Q: What does RPBE on r2SCAN geometries give for one impact of a neutral 35 eV Ar atom on reconstructed F-terminated a-Al₂O₃ surface (incident along the normal, aimed at a point 0.1 Å from the middle of the widest gap between the top atoms, on a line that passes 0.39 Å from Al 1.4 Å below the top and 1.55 Å from O 0.9 Å below the top, slab at 0 K) (remark: not checked against measurements; one trajectory, not a mean; a learned potential made the glass)?
A: The lasting energy change (of the relaxed slab and whatever left it, at rest, over the untouched slab and the free projectile) is 3.44 eV.